Computed values

| Crystal | Space group | Case | Method | Result |
|---|---|---|---|---|
| Hf5Al2 | C2/m | at 6 GPa | r²SCAN | unit cell dimension a 9.866 Å; b-axis length 4.015 Å; lattice constant c 6.841 Å; mass density 11.68 g/cm3; average nearest-neighbour interatomic distance 2.935 Å; average distance from the Hf site to its 12 nearest neighbors 3.013 Å |
| HgPb3S4 | P-43m | - | DFT-LDA | theoretical VBM–CBM gap 0.00 eV |